Calculated properties

## initially adsorbate-free p(2×2) buckled-dimer Si₀.₅Ge₀.₅(100), bearing 9.8 adsorbed Cl atoms per nm², reaction HCl(g) → Cl(surface) + 1/2 H2(g), lateral cell area of 1.23 nm²
HSE06//r2SCAN+rVV10 results
remark: r2SCAN+rVV10 missed its lab check on metals; a rebuilt layer, which a real surface needn't reach; one random arrangement of the alloy
mean energy of reaction for building up this coverage from zero: -1.03 eV

## [CeO(C₂H₅NO₂)(H₂O)₅]²⁺ dissolved in water, pentagonal bipyramidal, singlet, ligand bound by 1 carboxyl O, protonated at amine N; ligand, in any protonation state: glycinate
ωB97M-V/SMD//B3LYP-D4 with no outer waters results
Wiberg index of the cerium–carboxyl oxygen bond: 0.44
Ce–oxo Wiberg bond index: 2.27
lowest Ce–O(H2O) WBI: 0.30
WBI_max(Ce–OH₂): 0.33

## monoclinic HfO₂ (P2₁/c), pair made of an oxygen interstitial and a tungsten-for-hafnium substitution, charge +1, spin 1/2, about C1 symmetry, nucleus: O with 3 Hf at 2.03 to 2.17 Å, 2.58 Å from the atom with the most spin
DD-PBE0 on HSE06 geometries results
remark: this charge is never the stable one
¹⁷O isotropic hyperfine coupling constant: -6.52 MHz
¹⁷O anisotropic HFCC A_aniso (A∥ = A_iso + 2A_aniso): -4.90 MHz
spin density integrated over the atom's Voronoi cell: 0.027 electrons

## CuCl(110), ligand transfer Cl* + BBr3 → Br* + BClBr2, which hands Br to a top Cu atom (originally bonded to 3 Cl), 1.60 nm² cell
HSE06-D3(BJ)//r2SCAN+rVV10 results
remark: not checked against measurements; the whole slab distorted, so it may not be the real surface
reactant adsorption energy before reaction (negative means binding): -0.72 eV
reaction energy with products still adsorbed, relative to the separated reactants: 0.01 eV
ΔE (separated reactants → separated products, most stable surface structure found): -0.38 eV